Q: What does DFT (LDA) give for AlB2-type TaB2 (-0.75% biaxial strain parallel to (0001))?
A: The lowest optical phonon at the zone centre (negative if imaginary) is 424.2 cm⁻¹.

Q: What does PET-OMat-S (machine-learned potential) give for GaSc2BBi4 [No. 156]?
A: The lowest optical phonon at the zone centre (negative if imaginary) is -26.34 cm⁻¹.

Q: What does DFT-PBEsol give for SrTiO3 [No. 74]?
A: The lowest optical phonon at the zone centre (negative if imaginary) is -56.03 cm⁻¹, the mean electronic relative permittivity is 6.373 and the long-wavelength refractive index (mean over directions) is 2.525.
Experimentally, SrTiO3 (Pm-3m) has an electronic permittivity of 6.2 (from n squared) and a refractive index of 2.409 (single crystal, at 589 nm, Verneuil boule).

Q: What does DFT-PBEsol give for ZrGeO4 [I41/a]?
A: The lowest optical phonon at the zone centre (negative if imaginary) is 160.2 cm⁻¹, the mean electronic relative permittivity is 4.943, the long-wavelength refractive index (mean over directions) is 2.223 and the birefringence (extraordinary less ordinary index) is -0.062.

Task: estimate the DFT-PBEsol result for AgIn3As2Se2 [P-4m2].
Answer: lowest optical phonon at the zone centre (negative if imaginary) 29.70 cm⁻¹

Task: estimate the DFT-PBE result for tetragonal LiInO2 (under biaxial strain of +2.4% in the (001) plane, other dimensions fixed).
Answer: lowest optical phonon at the zone centre (negative if imaginary) 115.8 cm⁻¹, mean electronic relative permittivity 4.567, long-wavelength refractive index (mean over directions) 2.137 and birefringence (extraordinary less ordinary index) -0.010

Task: estimate the MACE-MPA-0+D3(BJ) (machine-learned potential) result for Li2TaVO6 [No. 148] (fixed Li2TaAsO6 cell).
Answer: lowest optical phonon at the zone centre (negative if imaginary) -98.44 cm⁻¹

Task: estimate the DFT-PBE result for Ga2Al3As5 [No. 119] (-1.6% biaxial strain parallel to (001)).
Answer: lowest optical phonon at the zone centre (negative if imaginary) 60.51 cm⁻¹

Task: estimate the SevenNet-0 (machine-learned potential) result for InGa2AlS6 [No. 146].
Answer: lowest optical phonon at the zone centre (negative if imaginary) 48.99 cm⁻¹

Q: What does MACE-MPA-0+D3(BJ) (machine-learned potential) give for CaTiO3 [P4mm] (on the lattice of PbTiO3)?
A: The lowest optical phonon at the zone centre (negative if imaginary) is 125.5 cm⁻¹.

Q: What does DFT-PBE give for LaPd2Ge2 [I4/mmm] (at 6 GPa)?
A: The lowest optical phonon at the zone centre (negative if imaginary) is 59.60 cm⁻¹.

Q: What does MACE-MPA-0 (machine-learned potential) give for Ga3AlAsSb3 [P3m1]?
A: The lowest optical phonon at the zone centre (negative if imaginary) is 39.43 cm⁻¹.

Q: What does DFT-PBE give for Ni2PCl [No. 115]?
A: The lowest optical phonon at the zone centre (negative if imaginary) is 114.0 cm⁻¹.

Q: What does DFT-PBEsol give for SnCdSSe [R3m]?
A: The lowest optical phonon at the zone centre (negative if imaginary) is 70.55 cm⁻¹.

Q: What does PET-OMAD-S (machine-learned potential) give for CdSiN2 [No. 156]?
A: The lowest optical phonon at the zone centre (negative if imaginary) is 118.7 cm⁻¹.

Q: What does PET-OMAD-S (machine-learned potential) give for MgPb2S3 [No. 31]?
A: The lowest optical phonon at the zone centre (negative if imaginary) is 23.35 cm⁻¹.

Q: What does Stillinger-Weber (force field) give for a 2D slab of MoSeTe (uniaxial strain of -1.5% parallel to the shortest primitive vector)?
A: The lowest optical phonon at the zone centre (negative if imaginary) is 136.3 cm⁻¹.

Task: estimate the DFT-PBE result for Cd2SSe [No. 156] (-2.4% biaxial strain parallel to (0001)).
Answer: lowest optical phonon at the zone centre (negative if imaginary) 38.00 cm⁻¹

Task: estimate the Stillinger-Weber (force field) result for CdZnSeTe [No. 160] (-2.4% biaxial strain parallel to (10-10)).
Answer: lowest optical phonon at the zone centre (negative if imaginary) 68.38 cm⁻¹

Task: estimate the DFT-PBEsol result for InGaAl2Sb4 [No. 25] (at p = 4 GPa).
Answer: lowest optical phonon at the zone centre (negative if imaginary) 31.25 cm⁻¹

Task: estimate the DFT (LDA) result for SnSi3 [No. 115] (fixed GeSi3 cell).
Answer: lowest optical phonon at the zone centre (negative if imaginary) 38.61 cm⁻¹

Task: estimate the DFT (LDA) result for SnSSe [No. 12].
Answer: lowest optical phonon at the zone centre (negative if imaginary) 64.64 cm⁻¹

Q: What does DFT-PBEsol give for ScAl3N4 [Pm-3m] (+3% uniaxial strain along [110])?
A: The lowest optical phonon at the zone centre (negative if imaginary) is 215.3 cm⁻¹ and the mean electronic relative permittivity is 6.720.

Q: What does DFT-PBEsol give for SnSi2GeO8 [No. 1]?
A: The lowest optical phonon at the zone centre (negative if imaginary) is 70.30 cm⁻¹, the mean electronic relative permittivity is 2.743 and the long-wavelength refractive index (mean over directions) is 1.656.

Q: What does DFT (r2SCAN) give for Sc3TiN4 [No. 221]?
A: The lowest optical phonon at the zone centre (negative if imaginary) is 224.4 cm⁻¹.

Task: estimate the PET-MAD-S 1.6 (machine-learned potential) result for Al3Ga3N4As2 [No. 156].
Answer: lowest optical phonon at the zone centre (negative if imaginary) 49.67 cm⁻¹

Task: estimate the DFT (LDA) result for 2H-GaSb.
Answer: lowest optical phonon at the zone centre (negative if imaginary) 35.98 cm⁻¹

Task: estimate the MACE-MPA-0 (machine-learned potential) result for Mn2Ir3Pt3B2 [No. 99].
Answer: lowest optical phonon at the zone centre (negative if imaginary) 41.08 cm⁻¹

Q: What does PET-OMAD-S (machine-learned potential) give for GaAlBN3 [No. 156]?
A: The lowest optical phonon at the zone centre (negative if imaginary) is 147.8 cm⁻¹.

Q: What does PET-MAD-S 1.6 (machine-learned potential) give for LaYO3 [P3m1] (+3% biaxial strain in the (0001) plane, other dimensions held)?
A: The lowest optical phonon at the zone centre (negative if imaginary) is 94.74 cm⁻¹.

Q: What does PET-MAD-S 1.6 (machine-learned potential) give for a 2D slab of GeSSe?
A: The lowest optical phonon at the zone centre (negative if imaginary) is 90.96 cm⁻¹.

Q: What does PET-MAD-S 1.6 (machine-learned potential) give for ScPb2VO6 [Amm2]?
A: The lowest optical phonon at the zone centre (negative if imaginary) is 49.39 cm⁻¹.